Calculated properties

scalar-relativistic PBE0 gives an isolated pair of neutral Cu and Rh atoms (lowest electronic state found, relative to the separate atoms) (remark: not checked against measurements) an energy relative to the separated atoms at R = 0.7 Å of 575.8 eV, an energy relative to the separated atoms at R = 0.8 Å of 335.2 eV, an energy relative to the separated atoms at R = 0.9 Å of 203.7 eV, an energy relative to the separated atoms at R = 1 Å of 126.0 eV, an energy relative to the separated atoms at R = 1.1 Å of 78.01 eV and an energy relative to the separated atoms at R = 1.2 Å of 48.13 eV.
ωB97M-V/SMD//B3LYP-D4 gives Si–O bond cleavage in SiF3-OSiH3 (a cluster model of SiO2) by HF2⁻ in aqueous solution (with 3 extra explicit water molecules and 1 M etchant, via an associative route) (remark: this method missed its lab check; rough, as its top isn't a saddle) a Gibbs free energy of activation ΔG‡ at 25 °C for the greatest climb from the reactants or any previously reached minimum of 25.9 kJ/mol and a log10(k_Eyring/s⁻¹) per bond at 25 °C with 1 mol/L etchant of 8.2.
ωB97M-V//ωB97X-D3(BJ) predicts that the gas-phase dissociation Ta(NtBu)(NH2)2⁻ → Ta(NtBu)(NH2) + NH2⁻ (remark: not checked against measurements) has a dissociation energy (T = 0 K) of 4.39 eV.
r2SCAN-D4//ωB97X-D3(BJ) predicts that dissociative electron ionisation of an isolated SiHClBr molecule giving neutral SiHCl, Br⁺ and 2 outgoing electrons (remark: not checked against measurements) has a 0 K thermochemical limit for the reaction of 14.84 eV.
PBEsol + Landauer transport gives S substituting for Ti at the (011) twin boundary in C54 TiSi2 (3.53 solute atoms per nm², with a the shortest axis and c the longest) (remark: the same calculation in r2SCAN missed its lab check on pure metals' clean boundaries; may not be converged) a solute-induced increase in specific grain boundary resistance of 1.14 fΩ m², an areal resistance of 1.92 fΩ m², an average reflection probability R of 54.0 % and an area-normalised Landauer conductance, G/A of 0.2811 ×10¹⁵ S/m².
r2SCAN+rVV10//rev-vdW-DF2 predicts that the reaction Al(C2H5)3* → Al(C2H5)2* + C2H5* on Al/Ni-terminated NiAl(110) precovered with 1.8 (Cp) per nm² (1.64 nm² surface supercell) (remark: the same calculation in rev-vdW-DF2 missed its lab check on clean surfaces' barriers; only an estimate, as no saddle converged) has an activation energy (E_a) relative to the adsorbed reactant state of 0.38 eV and an energy of the activated complex relative to the reactant in the gas phase of -0.96 eV.
r2SCAN on HSE06 geometries predicts that Al_In in bixbyite In2O3 (charge +1, spin 1/2, on the In site with 6 O at a mean 2.19 Å, about C2 symmetry, nucleus: O with 1 Al at 1.93 Å and 2 In at 2.33 to 2.34 Å, with the most spin, mean of 2 alike) has a ¹⁷O C_Q of -6.61 MHz and a spin-up minus spin-down electron count in the atom's Voronoi cell of 0.448 electrons.
a collision-limit estimate on r2SCAN-D4//PBE0-D3(BJ) predicts that the gas-phase reaction In(dmae) → In + dmae (dmae: 2-dimethylaminoethoxo) (remark: not checked against measurements; spin-orbit coupling is treated only roughly) has a log10(k∞,max/s⁻¹) at 200 °C of -20.8, a log10(k∞,max/s⁻¹) at 300 °C of -14.2 and a log10(k∞,max/s⁻¹) at 400 °C of -9.6.